monoclinic sodium indium sulfide (Na3InS3) (C2/c), (001) surface plane by r²SCAN -> surface energy 0.34 J m⁻²
(130)-oriented orthorhombic intermetallic Mn5Co6Al surface (Cmmm) by r²SCAN -> surface energy 2.25 J m⁻²
(110)-oriented triclinic Be8Cd8Sn16BiP31 surface (P1) by r²SCAN -> surface energy 0.78 J m⁻²
Y8Sc18SnN27 (P-3m1), (10-11) surface by r²SCAN -> surface energy 1.79 J m⁻²
Y8FeNi7Bi8 (F-43m), (111) surface by r²SCAN -> surface energy 1.30 J m⁻²
(110)-oriented A15 Ta3Sb surface by r²SCAN -> surface energy 2.08 J m⁻²
(13-41)-oriented rhombohedral lead metaniobate surface (R3m) by r²SCAN (remark: perhaps lowered by a distortion) -> surface energy 0.85 J m⁻²
Ru2NbAl (Fm-3m), (100) surface by r²SCAN+rVV10 -> surface energy 3.48 J m⁻²
TiFeCo4Si2 (P4/mmm), (112) surface by r²SCAN -> surface energy 2.41 J m⁻²
(30-31)-oriented hexagonal intermetallic LaPd2Ga3 surface (P6/mmm) by r²SCAN -> surface energy 1.22 J m⁻²
(331)-oriented cubic intermetallic Fe2MoAl surface (Fm-3m) by r²SCAN -> surface energy 2.51 J m⁻²
cubic strontium magnesium cadmium telluride (SrMg3Cd12Te16) (I-43m), (110) surface plane by r²SCAN -> surface energy 0.28 J m⁻²
(10-1)-oriented monoclinic ZnRhB4C16N16 surface (C2/m) by r²SCAN+rVV10 -> surface energy 0.25 J m⁻²
monoclinic magnesium zinc telluride (MgZn2Te3) (Cc), (101) surface plane by r²SCAN -> surface energy 0.33 J m⁻²
BaMg11 (I41/amd), (312) surface by r²SCAN -> surface energy 0.78 J m⁻²
monoclinic hafnium manganese silicide (Hf2MnSi2) (C2/m), (001) surface plane by r²SCAN -> surface energy 2.12 J m⁻²